Computed values

crystal & symmetry & system & functional & result \\
\hline
NaCd$_2$InS$_4$ & I$\bar{4}$2m, no. 121 & - & HSE & volume 26.1 Å³/atom \\
CaInSn & P6$_3$/mmc, no. 194 & pressurized to 0.5 GPa & GGA-PBEsol & volume 25.8 Å³/atom \\
In$_3$Ga$_4$P$_3$As$_4$ & R3m, no. 160 & - & HSE & calculated band gap 0.72 eV \\
Sn$_3$Ta$_2$SSe$_9$ & P3m1, no. 156 & - & r2SCAN+rVV10 & volume 24.4 Å³/atom \\